Simulation summary

DFT (LDA) predicts that a 2D sheet of ordered In0.5Ga0.5S0.5Se0.5 (in-plane strain: +3%, biaxial) has an average nearest-neighbour interatomic distance of 2.498 Å, a thickness d from the bottommost to the topmost atom of 4.856 Å, a shortest In–X distance (X in the first shell) of 2.573 Å and a longest In bond length in the first coordination shell of 2.587 Å.